First-principles data

compound & space group & case & method & result \\
\hline
ZrTiPd2 & Pmmn & no spin & DFT (r2SCAN) & density 8.35 g cm⁻³; cohesive energy per atom 5.21 eV per atom; density of states at the Fermi level 0.527 per eV per atom \\
Cs₈Sb₂O₉ & P1̄ & - & DFT-PBE & calculated band gap 0.98 eV \\
Mg₂OsSi₃ & P6₃/mmc & - & DFT (r2SCAN) & density 6.07 g cm⁻³; energy above the convex hull of competing phases 26 meV atom⁻¹; cohesive energy per atom 4.57 eV per atom; density of states at the Fermi level 0.20 per eV per atom \\
HgBe₁₂S₁₃ & R3 & - & DFT (r2SCAN) & net magnetic moment μ 0.00 μ_B/atom \\
Cs₂Li₂TiO₄ & Ibam & - & DFT (r2SCAN) & density 4.38 g cm⁻³; energy above the convex hull of competing phases 51 meV atom⁻¹; cohesive energy per atom 4.66 eV per atom \\
Cs₄LiSiO₄(210) & P4̄ & - & DFT-PBE & surface energy σ 0.04 J m⁻² \\
SiC: 4H-SiC with 1 C, 2 N and 1 P added, and 3 Si removed, structure 627e10 & - & - & PBEsol & energy difference ΔE with respect to the starting configuration -12.39 eV \\
scotlandite (PbSO₃) & - & - & DFT (r2SCAN) & net magnetic moment μ 0.00 μ_B/atom \\
h-BN with C substituting for B at (-1,-1), (0,0) and (1,0) and for N at (-1,-1), (1,-1) and (1,0) & - & - & ΔSCF with r²SCAN (spin-purified singlet) & ZPL energy 1.750 eV \\
Tm₂Mo₂C₃ & C2/m & - & DFT (r2SCAN) & ΔEf -0.47 eV per atom \\
MgO/NiO/ZnO/Pt(100) under 2% tensile strain & - & - & PBE & WF 3.25 eV; ordering energy 53.9 meV; thin-film stress -3.14 N/m; interfacial separation energy 2.58 J m⁻² \\
LiMoO₃Cl & P2₁/m & - & r²SCAN+D4 & density 3.51 g cm⁻³; energy above the convex hull of competing phases 69 meV atom⁻¹ \\